Calculated properties

Q: What does PBEsol ΔSCF on r2SCAN+rVV10 geometries give for a surface Zn atom (bonded to 3 O, and to O of the adsorbate; level with the adsorbate-free surface's top heavy atom) beside reacted acetic acid (split into C2H3O2 (on Zn) and H (on O)) on adsorbate-free wurtzite-type ZnO(10$\bar{1}$0) (adsorbed at an areal density of 0.75/nm²) (remark: its calibration, in a metal, may not carry over; other products may be lower)?
A: The Zn 2p3/2 core-level binding energy (CLBE, from the surface's pre-adsorption vacuum level, aligned to one measured peak) is 1026.61 eV.